First-principles data

| formula | case | method | remark | result |
|---|---|---|---|---|
| polar Pca2₁ phase of ZrO₂ with 3.12 cat.% Te | zero external stress, one special quasi-random Zr₃₁TeO₆₄ cell, domain-wall-free switching with interchange of the spacer and polar layers | r2SCAN+rVV10 | - | average relative displacement of anions and cations on polarization reversal 0.569 angstrom; mean effective charge of an anion over its switching displacement -1.93 e |
| single Mo adatom on the W_0.75Cr_0.25 top layer of W(110) | - | DFT (PBEsol) | not checked against measurements; the added element's arrangement is assumed | activation energy for adatom hopping along the easiest direction 1.372 eV |